DFT results

Mg₁₄MnO₁₆Ti (space group Pmmm); HSE06 hybrid DFT; theoretical bandgap energy 1.62 eV